Simulation summary

Q: What does r2SCAN give for ordered AlP0.2Sb0.8 in No. 82 (-2.4% equibiaxial strain in (001))?
A: The energy relative to the unstrained cell is 10.07 meV/atom and the mean in-plane stress, positive in tension is -2.518 GPa.

Q: What does MACE-MPA-0 (machine-learned potential) give for CdInAsS in No. 160 (+0.75% [0001] uniaxial strain)?
A: The energy relative to the unstrained cell is 0.398 meV/atom and the uniaxial stress, positive in tension is 0.607 GPa.

Task: estimate the SevenNet-0 (machine-learned potential) result for MgY3C in Pm-3m (+3% uniaxial strain along [110], other dimensions held).
Answer: energy relative to the unstrained cell 6.822 meV/atom and uniaxial stress, positive in tension 2.933 GPa

Task: estimate the TM result for KMg4SbBi2 in No. 123 (+1.6% [001] uniaxial strain).
Answer: energy relative to the unstrained cell 0.846 meV/atom and uniaxial stress, positive in tension 0.584 GPa

Task: estimate the r2SCAN result for RhAl3S6 in No. 148 (+0.8% [0001] uniaxial strain).
Answer: energy relative to the unstrained cell 0.393 meV/atom and uniaxial stress, positive in tension 0.907 GPa

Q: What does r2SCAN give for CdSnSiO5 in No. 15 (uniaxially strained by -2.4% along [001], zero transverse strain)?
A: The energy relative to the unstrained cell is 4.913 meV/atom and the uniaxial stress, positive in tension is -5.489 GPa.

Task: estimate the SevenNet-l3i5 (machine-learned potential) result for BaPdZn2Si in No. 107 (sheared by +3% between the [110] and [001] axes).
Answer: energy relative to the unstrained cell 1.735 meV/atom and shear stress 0.865 GPa

Q: What does LDA give for 3R-tungsten disulfide (+1.5% equibiaxial strain in (0001))?
A: The energy relative to the unstrained cell is 7.106 meV/atom and the mean in-plane stress, positive in tension is 4.489 GPa.

Q: What does SCAN give for MgSe2 in No. 166 (+3.6% equibiaxial strain in (0001))?
A: The energy relative to the unstrained cell is 17.65 meV/atom and the mean in-plane stress, positive in tension is 3.094 GPa.

Q: What does r2SCAN give for Ge3Si2 in R-3m (+4.5% biaxial strain in the (0001) plane, other dimensions held)?
A: The energy relative to the unstrained cell is 51.84 meV/atom and the mean in-plane stress, positive in tension is 7.652 GPa.

Q: What does TPSS give for TaIrSi in No. 216 (-1.5% equibiaxial strain in (001))?
A: The energy relative to the unstrained cell is 6.497 meV/atom and the mean in-plane stress, positive in tension is -4.039 GPa.

Q: What does SevenNet-l3i5 (machine-learned potential) give for AuAsO2 in No. 11 (-0.8% equibiaxial strain in (001)) (remark: doubtful: it relaxed to a cell whose proportions differ from the given one's by over 8%)?
A: The energy relative to the unstrained cell is 0.394 meV/atom and the mean in-plane stress, positive in tension is -0.470 GPa.

Q: What does PET-MAD-S 1.6 (machine-learned potential) give for RbNaS in No. 129 (+1% [001] uniaxial strain)?
A: The energy relative to the unstrained cell is 0.202 meV/atom and the uniaxial stress, positive in tension is 0.234 GPa.

Q: What does r2SCAN+D3(BJ) give for In2BiSbS2 in No. 8 (-3% [010] uniaxial strain)?
A: The energy relative to the unstrained cell is 5.233 meV/atom and the uniaxial stress, positive in tension is -1.927 GPa.

Task: estimate the PET-OMat-S (machine-learned potential) result for sodium gallate in No. 122 (-3% equibiaxial strain in (100)).
Answer: energy relative to the unstrained cell 9.597 meV/atom and mean in-plane stress, positive in tension -3.936 GPa

Q: What does PET-MAD-S 1.6 (machine-learned potential) give for MgZnCd2Te4 in No. 8 (-3% equibiaxial strain in (010))?
A: The energy relative to the unstrained cell is 12.39 meV/atom and the mean in-plane stress, positive in tension is -2.027 GPa.

Task: estimate the r2SCAN+D3(BJ) result for alpha-magnesium chloride (sheared by +1.8% between the [1-100] and [11-20] axes).
Answer: energy relative to the unstrained cell 0.648 meV/atom and shear stress 0.522 GPa

Task: estimate the r2SCAN result for beta-tellurium trioxide (+2% [0001] uniaxial strain).
Answer: energy relative to the unstrained cell 3.156 meV/atom and uniaxial stress, positive in tension 4.466 GPa

Q: What does MACE-MPA-0 (machine-learned potential) give for K2CaIBr3 in No. 8 (+3% [010] uniaxial strain)?
A: The energy relative to the unstrained cell is 2.592 meV/atom and the uniaxial stress, positive in tension is 0.747 GPa.

Q: What does HSE06 give for antiperovskite Sr3PbO in Pm-3m (-2% biaxial strain in the (110) plane)?
A: The energy relative to the unstrained cell is 8.675 meV/atom and the mean in-plane stress, positive in tension is -2.672 GPa.

Q: What does PET-OMat-S (machine-learned potential) give for nickel orthosilicate in No. 227 (+1.5% equibiaxial strain in (111))?
A: The energy relative to the unstrained cell is 4.819 meV/atom and the mean in-plane stress, positive in tension is 5.288 GPa.

Task: estimate the PET-OMat-S (machine-learned potential) result for Na4H2O2BrCl in No. 6 (-2% [010] uniaxial strain).
Answer: energy relative to the unstrained cell 1.235 meV/atom and uniaxial stress, positive in tension -1.192 GPa

Task: estimate the PET-MAD-S 1.6 (machine-learned potential) result for B7NP6 in No. 119 (-1.2% [001] uniaxial strain).
Answer: energy relative to the unstrained cell 1.705 meV/atom and uniaxial stress, positive in tension -4.069 GPa

Q: What does PBEsol give for HfAuAl in No. 216 (-0.5% equibiaxial strain in (001))?
A: The energy relative to the unstrained cell is 0.684 meV/atom and the mean in-plane stress, positive in tension is -1.007 GPa.

Q: What does r2SCAN+D3(BJ) give for HgZn3Se2Te2 in No. 160 (+1% [1-100] uniaxial strain)?
A: The energy relative to the unstrained cell is 0.489 meV/atom and the uniaxial stress, positive in tension is 0.591 GPa.

Q: What does r2SCAN give for hexagonal lithium peroxide in No. 194 (-1% equibiaxial strain in (11-20))?
A: The energy relative to the unstrained cell is 0.958 meV/atom and the mean in-plane stress, positive in tension is -1.962 GPa.

Q: What does r2SCAN give for ZrAl3-type Pd3In ((100) biaxial strain, ε∥ = +2%, ε⊥ = 0)?
A: The energy relative to the unstrained cell is 13.08 meV/atom and the mean in-plane stress, positive in tension is 6.193 GPa.

Task: estimate the r2SCAN result for SnPbGe4S2Te4 in No. 8 (-1.5% equibiaxial strain in (001)).
Answer: energy relative to the unstrained cell 1.766 meV/atom and mean in-plane stress, positive in tension -0.665 GPa

Task: estimate the MACE-MPA-0+D3(BJ) (machine-learned potential) result for ZrSn2S2Se4 in No. 156 (-2.4% [0001] uniaxial strain).
Answer: energy relative to the unstrained cell 1.478 meV/atom and uniaxial stress, positive in tension -0.809 GPa

Q: What does PBEsol give for Cu2ScAlSe4 in No. 121 ((001) biaxial strain, ε∥ = +1.5%, ε⊥ = 0)?
A: The energy relative to the unstrained cell is 4.798 meV/atom and the mean in-plane stress, positive in tension is 2.221 GPa.

Q: What does MS-B86bl give for In2GaAlN4 in No. 111 (-2% equibiaxial strain in (001))?
A: The energy relative to the unstrained cell is 7.243 meV/atom and the mean in-plane stress, positive in tension is -4.118 GPa.

Task: estimate the OFR2 result for scandium tantalate in No. 119 (uniaxially strained by -2.25% along [001], zero transverse strain).
Answer: energy relative to the unstrained cell 4.398 meV/atom and uniaxial stress, positive in tension -4.405 GPa